Compound; Symmetry; System; Method; Remark; Result
Ca2 Co1 Ge4 Ru3; P-4m2; Os-on-Ru substitution (site 1 of 3), 1 in 9; HSE12s; -; density of states within about 0.4 eV of the Fermi level 0.337 states/eV per atom
C4 Nb2 Ta1 V1; P4/mmm; W-on-Nb substitution, 1 in 8; HSE03; doubtful: the cells may differ in a second way, such as a distortion that only some of them made, so their differences needn't come from the stated change; density of states within about 0.4 eV of the Fermi level 0.368 states/eV per atom
LaCu2Si2; Fmmm; -; LAK; -; density of states within about 0.4 eV of the Fermi level 0.261 states/eV per atom
B1 CrN; -; Ga-on-Cr substitution, 1 in 16; HSE06; not the ground state; "density of states within about 0.4 eV of the Fermi level 0.020 states/eV per atom; spin polarisation near the Fermi level 82.17 %; largest spin moment on one atom 2.678 μB"
BaAu2Sn; P63/mmc; -; vdW-DF-cx; -; density of states within about 0.4 eV of the Fermi level 0.505 states/eV per atom
Ga1 Ru1 Sc1 Zr1; P4mm; -; r²SCAN+SOC; -; density of states within about 0.4 eV of the Fermi level 0.357 states/eV per atom
V7Pt; I4/mmm; -; BEEF-vdW; -; density of states within about 0.4 eV of the Fermi level 0.956 states/eV per atom
As1 Pd3; P1; Pb-on-As substitution, 1 in 8; LDA; -; density of states within about 0.4 eV of the Fermi level 0.459 states/eV per atom
YPt2Ni3; P6/mmm; -; PBEsol; -; "density of states within about 0.4 eV of the Fermi level 1.031 states/eV per atom; spin polarisation near the Fermi level -14.85 %; shear modulus (Hill average) 82.32 GPa; Young's modulus (Hill average) 215.1 GPa; largest spin moment on one atom 0.290 μB; Poisson's ratio (Hill average) 0.306"
D022 TaPd3; I4/mmm; As-on-Ta substitution, 1 in 9; r²SCAN; -; density of states within about 0.4 eV of the Fermi level 0.385 states/eV per atom
rutile-type IrO2; -; Zn-on-Ir substitution, 1 in 8; OFR2; -; density of states within about 0.4 eV of the Fermi level 0.487 states/eV per atom
La6PtSe3S2; P-1; neutral Pt-on-La antisite (next to 2 Pt, 1 S and 3 Se), 36-atom cell; BEEF-vdW; -; density of states within about 0.4 eV of the Fermi level 0.634 states/eV per atom
ordered Mg2In2.5Ga0.5; P-1; -; r²SCAN; -; density of states within about 0.4 eV of the Fermi level 0.365 states/eV per atom
Fe5 Mn1 Ni3 Pd1; P4mm; -; LDA; doubtful; "density of states within about 0.4 eV of the Fermi level 1.103 states/eV per atom; spin polarisation near the Fermi level -30.90 %; largest spin moment on one atom 2.646 μB"
Al8 Co1 Ni1 Rh6; I4/mmm; -; SCAN; -; density of states within about 0.4 eV of the Fermi level 0.349 states/eV per atom
Ag1 Ir1 La2 Zn1; P-1; neutral Ag-on-Ir antisite, 30-atom cell; BEEF-vdW; -; density of states within about 0.4 eV of the Fermi level 0.770 states/eV per atom
Au1 Ni5 Se8; F-43m; neutral vacant Se site (next to 4 Ni), 28-atom cell; HSE12s; -; density of states within about 0.4 eV of the Fermi level 0.363 states/eV per atom
B6 Ca1 V2; Immm; -; PBEsol; -; "density of states within about 0.4 eV of the Fermi level 0.295 states/eV per atom; shear modulus (Hill average) 170.9 GPa; Young's modulus (Hill average) 402.8 GPa; highest zone-centre vibration of the computed cell 892.2 cm⁻¹; Poisson's ratio (Hill average) 0.178; longitudinal speed of sound in a polycrystal 10.43 km/s"
C7 Hf4 Nb1 Ta2; C2/m; -; rev-vdW-DF2; -; "density of states within about 0.4 eV of the Fermi level 0.255 states/eV per atom; energy of mixing from Hf4Nb3C7 and Hf4Ta3C7 in the C2/m structure -0.560 meV/atom"
Ir3ZnGa2; P4/mmm; -; PBEsol; -; density of states within about 0.4 eV of the Fermi level 0.207 states/eV per atom
O4 V1 W1; Pmn21; -; HSE06; -; "density of states within about 0.4 eV of the Fermi level 0.108 states/eV per atom; spin polarisation near the Fermi level 32.52 %; largest spin moment on one atom 1.517 μB"
Fe3 Ir1; R-3m; neutral vacant Fe site, 32-atom cell; r²SCAN; -; "density of states within about 0.4 eV of the Fermi level 0.532 states/eV per atom; spin polarisation near the Fermi level -29.62 %; net spin moment of the cell 73.23 μB; largest spin moment on one atom 3.116 μB"
ordered Sr1.75Ca0.25Sb0.5As0.5; Imma; far pair; r²SCAN; -; "density of states within about 0.4 eV of the Fermi level 0.453 states/eV per atom; interaction energy of the pair (negative for attraction) -0.042 eV"
ordered Hf0.25Ti0.75N; I4/mmm; B-on-N substitution (next to 1 Hf and 5 Ti), 1 in 16; PBEsol; -; density of states within about 0.4 eV of the Fermi level 0.389 states/eV per atom